Computed values

Calculations on Bi1 Mn1 Ni2 O6 in No. 146 with PBE+U yield a volume of 11.3 Å³ per atom.

With DFT-PBEsol, we obtain for Cd1 Pb1 S2 in No. 123 an incompressibility of 67 GPa.

Calculations on alumotantite (AlTaO4) ((010)-plane biaxial strain: -0.8%) with MACE-MPA-0 (machine-learned potential) yield an energy relative to the unstrained structure of 1.667 meV atom⁻¹ and a ⟨σ_∥⟩ (tension positive) of -3.264 GPa.

With MACE-MPA-0 (machine-learned potential), we obtain for Ca1 Hf2 O5 in No. 63 ((001)-plane biaxial strain: -0.75%) an energy relative to the unstrained structure of 1.461 meV atom⁻¹ and a ⟨σ_∥⟩ (tension positive) of -2.096 GPa.